DFT results

r²SCAN+rVV10 gives a C atom (in C10H9Ru; bonded to 2 C and Ru, and to Pt of the surface) of the adsorbed product of the step RuCp2 → C10H9Ru* + H* (RuCp2 dissociates at a C-H bond of a ring) on p(2×2)-O/Pt(111) (0.25 ML, fcc hollow) (surface coverage 0.94 nm⁻²) (remark: the program warned about the relaxation's electronic state; the product may have lower forms) a bond length C-C of 1.44 Å, a bond length C-Ru of 2.33 Å, a bond length C-Pt (to the surface) of 1.95 Å and a height above the adsorbate-free surface's top heavy atom of 0.9 Å.
HSE06 at r²SCAN's lattice gives Ge on C's site next to interstitial C in C (space group Fd-3m) (charge +1, C1 but nearly Cs symmetry) a bond length C-C (the shortest at the defect) of 1.297 Å.
r²SCAN+rVV10 gives a C atom (bonded to 2 C and N) of intact adsorbed aniline on hydroxyl-terminated monoclinic HfO₂ (1̄11) (terminal OH: 2.3 nm⁻², bridging OH: 2.3 nm⁻², H₂O: 2.3 nm⁻²) (surface coverage 0.76 nm⁻²) a bond length C-C of 1.39 Å, a bond length C-N of 1.42 Å and a height above the adsorbate-free surface's top heavy atom of 1.3 Å.